| formula | space group | system | method | remark | result |
|---|---|---|---|---|---|
| Mg₈Ag₆Sn | R-3, No. 148 | - | MACE-MPA-0 (machine-learned potential) | - | bulk modulus K 48 GPa |
| VW₄CN₄ | P3m1, No. 156 | neutral tungsten-site vacancy (v_W) (site 4 of 4), 40-atom cell, from the pure elements | BLYP | doubtful: it includes the strain energy of another functional's geometry | ΔEf -2.25 eV |
| La₃MnRu₅Sb₆ | Cmm2, No. 35 | close pair | DFT-PBEsol | doubtful: the cell, or its vacuum, may be too small for this result | energy change ΔE on forming the pair from isolated defects 0.066 eV |
| Ta₅Te₄ | I4/m, No. 87 | - | DFT-r2SCAN | doubtful: it relaxed to a cell whose proportions differ from the given one's by over 8% | density of electronic states g(E) within roughly 0.4 eV on either side of the Fermi level 0.442 states/eV per atom; GH 28.49 GPa; Young's modulus E in the Hill approximation 73.71 GPa; elastic stiffness c11 84.15 GPa; elastic stiffness c12 54.74 GPa; elastic stiffness c13 36.08 GPa |